At the r²SCAN+rVV10 level, ordered Cd0.5Zn0.5I2 in I41cd, tetragonal shows a shear modulus of 7 GPa and a Young's modulus of 17 GPa.
According to r²SCAN, ordered TiNI0.25Br0.75 in P4mm, tetragonal has a volume of 22.4 Å³ per atom.